DFT results

| Formula | Case | Method | Remark | Result |
|---|---|---|---|---|
| (2×2)-O_hcp/Ru(0001) at θ_O = 0.25 | surface Ru atom (bonded to O and 9 Ru, and to Zr of the adsorbate; 1.2 Å below the adsorbate-free surface's top heavy atom) beside intact adsorbed ZrCl4, at a coverage of 0.99/nm² | r²SCAN ΔSCF on r²SCAN+rVV10 geometries | its lab check passed, but had no case like this | core-level Ru 3d5/2 binding energy (from the Fermi level, calibrated to one measured line) 279.71 eV; core-level Ru 3d5/2 binding-energy shift (relative to the substrate's own line) -0.28 eV; initial-state part of the Ru 3d5/2 shift (relative to the substrate's own line) -0.31 eV; final-state (screening) part of the Ru 3d5/2 shift (relative to the substrate's own line) 0.03 eV |
| bare RuAl(110) | surface Ru atom (bonded to H, 6 Al and 4 Ru; level with the adsorbate-free surface's top heavy atom; one of 2 alike) beside reacted SiH3Cl (split into SiH (on Ru), 2 × H (on Ru) and Cl (on Al and Ru)), coverage 1.00 per nm² | PBEsol ΔSCF on r²SCAN+rVV10 geometries | its lab check passed, but had no case like this; its calibration, in a metal, may not carry over; other products may be lower | core-level Ru 3d5/2 binding energy (from the Fermi level, calibrated to one measured line) 278.62 eV |